Calculations on Li₁₆Cu₅Al₁₁ (space group I-43m) with r²SCAN, from the optical spectrum yield a Drude plasma frequency of 4.27 eV. With PBEsol, we obtain for the (112) surface plane of Pd₃S (space group Cmcm) a work function φ of 5.20 eV. With r2SCAN, we obtain for AlWO4 (space group C2/m) (temperature: 300) a highest principal lattice thermal conductivity (LTC) at 300 K from an r2SCAN phonon BTE calculation of 47.14 W/mK, an isotopically pure average lattice thermal conductivity at 300 K (r2SCAN, BTE) of 34.25 W/mK, a four-phonon contribution to the total scattering rate of heat-carrying phonons at 300 K (BTE, r2SCAN) of 2.5 %, a κ-weighted median phonon MFP (r2SCAN, BTE, 300 K) of 75.4 nm, a r2SCAN phonon thermal conductivity in the a direction at 300 K from Boltzmann transport theory of 26.22 W/mK and a r2SCAN lattice thermal conductivity κ_L in the b direction at 300 K from the phonon Boltzmann equation of 47.14 W/mK. With r2SCAN, we obtain for Ti3Si (space group P63/mmc) a spin polarization of the current (negative for minority spin) of 0.00 %, a minimum plasma frequency over all directions of 2.51 eV, a largest plasma energy ħω_p along any direction of 3.38 eV, a ρλ product of 15.9 10⁻¹⁶ Ω m², a ρλ figure of merit along the optimum axis of 11.8 10⁻¹⁶ Ω m² and a resistivity times electron mean free path along the axis where the product is largest of 19.3 10⁻¹⁶ Ω m². Calculations on the (100) surface plane of δ-dinickel silicide (spin-restricted) with r2SCAN yield a work function φ of 4.83 eV. Experiment gives Ni2Si (Pnma) a work function of 4.9 eV. With HSEsol, we obtain for Mg₃Te₂Se (space group Cc) a computed bandgap of 3.13 eV. With r²SCAN+rVV10, we obtain for the (11-20) surface plane of Y₄NiRh₃BiTe₃ (space group R3m) (spin-restricted) a specific surface energy of 1.48 J/m2. Calculations on CaAl (space group Cmcm) with r²SCAN+rVV10 yield an atomic volume of 27.1 Å^3/atom.